cubic antiperovskite manganese copper nitride was studied in HSE (remark: not the ground state), where its ΔE_f equals -0.20 eV/atom.